Calculated properties

Task: estimate the rev-vdW-DF2//r2SCAN+rVV10 result for the reaction I* + H* → HI(g) (recombinative desorption) at two bonded surface atoms (Ge-I and Ge-H) on H-covered Si(110) surface, apart from the reacting sites (1.25 nm² cell) (remark: r2SCAN+rVV10 missed its lab check on barriers).
Answer: activation barrier 1.75 eV, reverse barrier (from the adsorbed products) 0.04 eV and overall barrier (largest rise from any state to a later one, desorption included) 2.10 eV